## H-passivated 2×1 Si(100) surface with each dimer atom capped by a single H, one impact of a neutral 50 eV Ar atom, polar angle 75° from the surface normal, flight line 1.98 Å from H 1.4 Å over the top and 1.01 Å from H 1.4 Å over the top, slab temperature 0 K, depth = distance below the highest host atom, negative if above
r2SCAN molecular dynamics results
remark: one trajectory, not a mean
kinetic energy of the impinging particle at a simulation time of 26 fs: 49.58 eV
kinetic energy of the impinging particle at a simulation time of 30.2 fs: 48.75 eV
kinetic energy of the impinging particle at a simulation time of 36.2 fs: 46.26 eV
kinetic energy of the impinging particle at a simulation time of 74.1 fs: 41.80 eV
kinetic energy of the impinging particle at a simulation time of 125.2 fs: 37.79 eV
kinetic energy of the impinging particle at a simulation time of 176 fs: 30.50 eV

## vitreous GeS2, one NH3 molecule, most stable site in a single supercell, center 2.14 Å from the nearest unperturbed host atom, shortest guest–host distance d(N–Ge) = 1.99 Å
r2SCAN on r2SCAN+rVV10 geometries results
remark: not checked against measurements; a learned potential made the glass; bonds of the glass change
E_sol (vs. free gas, < 0 if bound): -0.70 eV

## rutile SnO2 (space group P42/mnm), indium-indium pair (In_Sn–In_Sn), ground-state configuration in each charge state
HSEsol results
remark: not checked against measurements
relaxation volume in charge state 0: 9.9 Å³

## bare β-Si3N4(0001), reaction AlMe3 → AlMe2* + Me* (dissociative adsorption), 1.50 nm² supercell
HSE06-D3(BJ)//r2SCAN+rVV10 results
computed band gap of the thin slab before the reaction step (surface states included): 3.77 eV
vacuum-aligned highest occupied eigenvalue of the initial slab: -6.76 eV
lowest unoccupied eigenvalue of the slab prior to the step (E_vac = 0): -2.99 eV

## cubic GaAs, carbon-vacancy pair (C_As–V_As), μ_tot(q = -1) = 1 μB, μ_tot(q = -2) = 0 μB
r2SCAN + one-dimensional multiphonon theory with HSE06 coupling results
remark: one charge is never the lowest (negative U); the pair isn't bound at some charges; one vibration describes it poorly; the carrier changes its orbital on the way; such values missed their lab check badly, and real capture can be far faster
direct multiphonon electron capture cross-section at 300 K, charge state -1: 6.5e-18 cm²

## thermal ALD of CuAl2 on Al-terminated θ-CuAl2(001) from Cu(P(CH3)3)(acac), then AlI3, then H2, doses: 10 Pa for 2 s then 100 Pa for 10 s then 100 Pa for 10 s, with 5 s purges, acac: acetylacetonate
a mean-field microkinetic model on rev-vdW-DF2 (worse than guessing on published processes) results
remark: this model missed its lab check; the precursor already loosens a ligand as it lands; the model has no sink for the precursor's carbon, so any that stays limits growth; saturation is unsure, as dense layers rebuild the surface; no growth of CuAl2, with solid Al2O3 favoured; that may be false, as this functional puts deposition too far uphill; not yet steady
net Al loading per cycle at T = 300 °C: -0.031 atoms/nm²
net Cu loading per cycle at T = 300 °C: -0.013 atoms/nm²

## O vacancy decorated with 2 F atoms in the interfacial region of Si4O5N2 on Si(001), d_int = 0.6 Å (in Si, from interface #2)
r2SCAN results
remark: one site in one model; shallow levels aren't counted
stable charge q for EV ≤ EF ≤ EC of Si: 0.00 e

## MoI2* → MoI* + I* on the Si-terminated Mo5Si3(110) surface
harmonic transition-state theory on rev-vdW-DF2 results
remark: this method missed its lab check on barriers; the barrier may be too low, as DFT didn't follow the whole path
log10(kf/s⁻¹) at 200 °C: -3.3
log10(kf/s⁻¹) at 300 °C: -0.5
log10(kf/s⁻¹) at 400 °C: 1.5
log10 kb (s⁻¹ per site, unit coverages) at 300 °C: 4.5

## reaction SiH3CH3* → CH3* + SiH3* on Si-terminated MnP-type RhSi(011) (axes b < a < c) precovered with 4.4 PF3 per nm², surface cell area 1.58 nm²
rev-vdW-DF2 results
remark: this method missed its lab check on clean surfaces' barriers; only an estimate, as no saddle converged
transition-state energy relative to the adsorbed reactant: 2.31 eV
reverse reaction barrier with respect to separately adsorbed products: 2.60 eV
transition-state energy referenced to the vapor-phase reactant: 2.01 eV

## 4H-SiC (space group P63mc), Be on Si's site next to vanadium (V, which isn't a vacancy) on Si's site, 4H polytype, charge -2, spin 1/2, on the hexagonal site of Si and the quasi-cubic site of Si, about Cs symmetry, nucleus: Si with 4 C at 1.85 to 1.89 Å, 3.15 Å from the atom with the most spin, mean of 2 alike
r2SCAN on HSE06 geometries results
remark: the isotropic part lacks core polarization
Si-29 contact hyperfine constant: -23.1 MHz
b(²⁹Si) (A∥ = a + 2b): -1.38 MHz

## CdTe (F-43m) with Br on 6.25% of the Te sites (9.0×10²⁰ cm⁻³), periodic array of neutral dopants, at the undoped r2SCAN+rVV10 lattice, no spin-orbit coupling
r2SCAN results
remark: not checked against measurements
computed energy gap of the pure host crystal: 1.208 eV

## one B atom on free-standing monolayer h-BN with a 21.8° tilt boundary of pentagons and heptagons, with B-B bonds, where it lands from above, the relaxed defect's two sides differing and one being called the upper
r2SCAN+rVV10 results
remark: bonds of the sheet break open; the gap may be that of the cell's other boundary
computed band gap at Γ for a periodic sheet of 96 atoms: 1.74 eV

## reaction between HF and In(OH)2(OInCl2(H2O))(H2O) in water yielding InFCl2(H2O) and In(OH)3(H2O), undissociated solutes at 1 mol L⁻¹ in pure water, no explicit solvent molecules
ωB97M-V/SMD//B3LYP-D4 results
remark: checked against only a few measurements; the continuum hydrates HF too weakly
change in Gibbs energy on reaction at 25 °C: 5.3 kJ mol⁻¹
electronic energy change of the reaction: 27.3 kJ mol⁻¹

## hydroxylated hexagonal La2O3(0001) with a surface OH concentration of 10.0 × 10¹⁴ cm⁻², reaction O-H* + ZrCl4 → O-ZrCl3* + HCl (first ligand exchange), 1.20 nm² surface cell
ωB97M-V//r2SCAN+rVV10 results
remark: not checked against measurements; a more strongly bound state lies off this path; other bonds change too
adsorption energy before reaction (negative if bound): -3.92 eV

## interstitial H2 molecule in 2:2:1 amorphous In-Ga-Zn oxide (ratio In:Ga:Zn), mean over sites beside voids
DD-PBE0 results
remark: a learned potential made the glass; not checked against measurements
minimum Ea for one intersite jump of H2 (q = 0): 0.62 eV

## TS of the ligand exchange TaHF4(g) + SiH4(g) → TaH2F3(g) + SiH3F(g), reaction path with 2S+1 = 1
ωB97X-D3(BJ) results
Si···F separation in the nascent bond: 1.84 Å
BO_Mayer(Si–F) of the forming bond: 0.55

## a shorted capacitor of polar (Pca21) ZrO2 (001) between Mo(110) electrodes, 8 cation planes thick, bcc Mo strained to fit the film, abrupt single-domain model, polarization counted from cubic fluorite, with 1 O removed for each outermost cation at its top interface, at the top electrode
r2SCAN+rVV10 results
remark: this method missed its lab check; includes any change in the interface's bonding
ΔφBn on switching P from pointing toward the electrode to pointing away from it: 0.77 eV
eff. screening length: 0.072 Å

## cubic BAs, iridium on the boron site (Ir_B)
DD-RSH-CAM results
lowest charge state that is stable: -1 e

## Zr (space group P63/mmc), vacancy-mediated rhenium diffusion, on the Zr sublattice, in a pair with one Zr vacancy
r2SCAN results
remark: not checked against measurements
in-plane migration barrier, (001) plane: 1.14 eV
upper bound on the migration barrier for three-dimensional diffusion: 1.35 eV
E_saddle,max (solute hops) − E_min (solute–vacancy pair): 1.14 eV
solute–vacancy binding energy (positive = attractive): 0.36 eV

## interstitial O near the orthorhombic HfO2(100)/amorphous SiO2 interface, 5.6 Å into the orthorhombic HfO2 from interface 2, bonded to 3 Hf + 1 O at charge 0, bonded to 3 Hf at charge -2
HSE06 results
remark: one site in one model
net spin polarization N↑ − N↓ in charge state -1: 1 μB
shortest bond length of the O atom, to Hf, charge state -1: 2.054 Å
Q(O) from IAO analysis, charge state -1: -0.62 e
Hirshfeld spin population of the most spin-polarized atom, O, charge state -1: 0.48 μB

## bare iridium (111) substrate, band of the antisymmetric C-H stretch of CH2 bonded to C and Ir (one mode per cell) at the reacting site after the step ZnEt2 → ZnEt* + Et*, cell area 1.0 nm²
rev-vdW-DF2 results
remark: the product may have lower forms
mean bond length ⟨r⟩ of the stretching bonds: 1.103 Å

## CHCCH(CH)O on the (100) surface of rhodium
rev-vdW-DF2 results
remark: this method missed its lab check
formation energy taking CH4(g), H2O(g) and H2(g) as reference states: 4.42 eV

## H-covered Ru(0001) (θ = 1 ML, fcc sites), Hf atom (in a molecule with no bond to the surface; bonded to 4 I) of intact adsorbed HfI4, adsorbed at a surface density of 0.99 × 10¹⁴ per cm²
PBEsol ΔSCF on r2SCAN+rVV10 geometries results
remark: not checked against measurements; a charge-transfer final state, so the main line may lie higher; less sure for a transition metal in a compound
shift in Hf 4f7/2 core ionisation energy (binding energy plus adsorbate-free surface work function) relative to hafnium attached to 4 I in HfI4 gas: -1.65 eV

## reaction Co(Me-amd)2* + H* → Co(Me-amd)* + HMe-amd* on Co/Si-terminated CoSi(100) precovered with 10.2 H per nm², 1.56 nm² cell, HMe-amd: N,N'-dimethylacetamidine, Me-amd: N,N'-dimethylacetamidinate
harmonic transition-state theory on RPBE//rev-vdW-DF2 results
remark: a lower minimum lies just before the saddle; DFT didn't follow the whole path; may be too fast, as any rise to the separated fragments isn't counted
base-10 logarithm of the per-site forward rate constant in s⁻¹ at 200 °C and unit coverages: 0.1
base-10 logarithm of the per-site forward rate constant in s⁻¹ at 300 °C and unit coverages: 2.5
base-10 logarithm of the per-site forward rate constant in s⁻¹ at 400 °C and unit coverages: 4.2